Computed values

- VW6O12 [R3]: r²SCAN cell volume per atom 12.8 A^3/atom
- Li2In3Ge3 [Imm2]: r²SCAN magnetization M 0.00 μ_B/atom
- NaSn2N2 [R-3m]: r2SCAN+rVV10 bulk modulus B_0 87 GPa
- LiTi6C5O2 [R-3m, rhombohedral]: GGA-PBEsol resistivity of a square wire of width 8 nm at 300 K 34.7 μΩ-cm
- W4Al3B4 [Immm]: r2SCAN+rVV10, at 300 K with vibrations mean atomic volume at T = 300 K (r²SCAN, lattice vibrations included) 11.37 A^3/atom
- strontium lutetium oxide (Sr3Lu4O9) [P2/m, monoclinic]: r2SCAN0 electronic part of the relative permittivity (ε_el) 2.94, frequency of the softest optical mode at the Brillouin-zone center 30 cm⁻¹, max. Gamma-point phonon frequency (incl. LO/TO splitting) 562 cm⁻¹
- titanium cobalt boride (TiCoB4) [Pbam, orthorhombic]: r²SCAN bulk modulus B_0 265 GPa
- K2CuVSe2S2 [C2, monoclinic]: r²SCAN shear modulus G 11 GPa, E-modulus 28 GPa